DFT results

When Ru [Fm-3m] (under a constant hydrostatic pressure of 8 GPa, in tension along [100], other stresses relaxed, stress and strain counted from the hydrostatic state) is calculated with DFT (r2SCAN) (remark: not checked against measurements; in r2SCAN an instability sets in before the peak), the ideal strength in tension (first peak of the true stress vs. strain curve) is 54.3 GPa and the engineering strain at the peak of the tensile stress–strain curve is 25 %.
We ran RPBE on an ordered alloy with silicon at a site fraction x = 1/16 on the copper sublattice of copper [Fm-3m] (neutral Cu15Si cell of symmetry Im-3m, in tension along [110], other stresses relaxed) (remark: not checked against measurements; earlier instabilities weren't tested) and found that its ideal strength in tension (first peak of the true stress vs. strain curve) is 4.19 GPa, its engineering strain at the peak of the tensile stress–strain curve is 7.5 % and its relative change in theoretical tensile strength σ_th vs. the pure host is -5.5 %.
When HfO2 [Pca21] (polar orthorhombic structure, axes b < c < a, in tension along [010], other stresses relaxed) is calculated with HSE06 on r²SCAN geometries (remark: the same calculation in r2SCAN missed its lab check), the tensile σ_ideal (estimated at r2SCAN ε_peak) is 42.3 GPa.
We ran DFT (r2SCAN) on dititanium nitride [P4_2/mnm] (anti-rutile-type structure, in tension along [100], other stresses relaxed) (remark: this method missed its lab check) and found that its ideal strength in tension (first peak of the true stress vs. strain curve) is 30.1 GPa and its σ_ideal/E is 0.210.